La6FeCl11 [C2/m]; r2SCAN+rVV10; energy separation to the next valence band of the same spin: 0.18 eV
tetragonal CaNiCoF6 [#102]; r2SCAN+U; energy separation to the next valence band of the same spin: 0.00 eV; E_VBM − E_VBM(opposite spin): 0.82 eV